orthorhombic Pca2₁ Hf0.5Zr0.5O2, ε = +1% (biaxial), (001) film, Hf16Zr16O64 SQS supercell, uniform P reversal along the tetragonal-mediated path
functional: DFT (r2SCAN)
remark: the same calculation in r2SCAN+rVV10 missed its lab check; real films switch at far lower fields
intrinsic switching field from the maximum slope of the energy path, forward: 10.5 MV/cm
backward intrinsic coercive field (maximum-slope estimate from the switching path): 10.5 MV/cm

HBr* + * → Br* + H* on Si-terminated Mo3Si(110), with * a surface site
functional: RPBE//rev-vdW-DF2
remark: not checked against measurements
surface reaction energy ΔE, each adsorbate in its own cell: -0.87 eV